crystal & space group & system & method & remark & result \\
\hline
amorphous In-Ga-Zn-O (In:Ga:Zn = 3:1:1) & - & O atom (bonded to 4 In; 3.93 Å from the defect) at interstitial H (charge +1; as a hydroxyl; nearest metals In at 2.6 Å, In at 2.7 Å, Zn at 2.9 Å, In at 2.9 Å and In at 3.1 Å) & HSE06 on r2SCAN geometries & such values missed their lab check; a learned potential made the glass & ¹⁷O QCC (C_Q) 2.56 MHz \\
underdense amorphous InGaZnO4 of density 4.75 g/cm³ & - & O atom (neighbours Ga at 1.91 Å (which has 3 O), Zn at 1.95 Å (3 O), Zn at 1.97 Å (4 O), In at 2.35 Å (5 O); 2.85 Å from the defect) at an O vacancy (charge +1; the missing O was bonded to 1 In, 2 Ga and 1 Zn; nearest metals Ga at 1.9 Å, Ga at 2.1 Å, In at 2.3 Å, Zn at 2.5 Å and Ga at 2.9 Å) & r²SCAN & a learned potential made the glass; this form is never the stable one in HSE06 & site-projected s spin magnetisation (PAW sphere) 0.010 electrons; spin-up minus spin-down p occupancy of the atom's PAW sphere 0.035 electrons \\
alpha-quartz SiO2 & #154 & oxygen–phosphorus defect pair (O_i–P_Si), charge 0, spin 1/2, about C2 symmetry, nucleus: P with 5 O at 1.57 to 1.65 Å, part of the defect, 1.57 Å from the atom with the most spin & HSE06 & the isotropic part lacks core polarization & ³¹P HFC Axx (principal value of smallest magnitude) -107 MHz; middle principal phosphorus-31 HFC value by magnitude -108 MHz; largest-magnitude principal value of the ³¹P hyperfine tensor -112 MHz \\
the gas-phase reaction WCl5 + SiF(OSiH3)3 → WCl4F + SiCl(OSiH3)3 & - & second reactant: a molecular model of a fluoride; surface modeled: silica & PBE0-D3(BJ)//ωB97X-D3(BJ) & not checked against measurements; strong spin-orbit coupling is left out & ΔHr(T = 298 K) 31.8 kJ/mol \\